Computed values

Task: estimate the PBEsol on HSE06 geometries result for Co on Al's site in wurtzite AlN (P63mc) (charge 0, spin 2, about Cs symmetry, nucleus: Co with 4 N at 1.93 to 1.96 Å, part of the defect and with the most spin) (remark: transition-metal guests' couplings missed their lab check; not a gapped ground state in this method; the orbital term is left out, and may be large).
Answer: isotropic ⁵⁹Co hyperfine coupling a -91.0 MHz and axial ⁵⁹Co hyperfine coupling b (A∥ = a + 2b) 8.26 MHz

Q: What does DD-PBE0 on HSE06 geometries give for cobalt at the lanthanum position in hexagonal lanthanum(III) oxide (charge 0, spin 2, about Cs symmetry, nucleus: Co with 4 O at 1.83 to 1.95 Å, part of the defect and with the most spin) (remark: transition-metal guests' couplings missed their lab check; the orbital term is left out, and may be large)?
A: The isotropic ⁵⁹Co hyperfine coupling a is -117 MHz and the axial ⁵⁹Co hyperfine coupling b (A∥ = a + 2b) is 45.2 MHz.

Task: estimate the HSE06 result for a cobalt substitutional in cubic diamond (carbon) (charge 0, spin 1/2, about C2v symmetry, nucleus: Co with 4 C at 1.73 to 1.75 Å, part of the defect and with the most spin) (remark: transition-metal guests' couplings missed their lab check; the orbital term is left out, and may be large).
Answer: isotropic ⁵⁹Co hyperfine coupling a -30.9 MHz and axial ⁵⁹Co hyperfine coupling b (A∥ = a + 2b) -136 MHz

Q: What does PBEsol on HSE06 geometries give for cobalt at the aluminum position in sapphire (aluminium oxide) (charge -1, spin 3/2, about C3 symmetry, nucleus: Co with 6 O at 1.97 to 2.14 Å, part of the defect and with the most spin) (remark: transition-metal guests' couplings missed their lab check; the orbital term is left out, and may be large)?
A: The isotropic ⁵⁹Co hyperfine coupling a is -132 MHz and the axial ⁵⁹Co hyperfine coupling b (A∥ = a + 2b) is 29.5 MHz.